crystal	case	theory	remark	mean E − E_VBM of the Hf d level in the CB [eV]	lower edge of the resonant Hf d level in the CB with respect to the VBM [eV]	highest energy of the Hf d manifold in the CB relative to the VB edge [eV]	electron filling of the hafnium d level resonant with the conduction band [%]	percentage hafnium character of the resonant Hf d level in the conduction band [%]
MgZnO₂(Pmc21):Hf_Mg 12.5%, 2.6×10²¹ cm⁻³	ordered alloy, periodic array of neutral dopants, at the undoped r2SCAN lattice, site symmetry m, no spin-orbit coupling	LAK on r2SCAN geometries	not checked against measurements; the host is distorted throughout the cell	6.65	5.42	9.70	0.0	42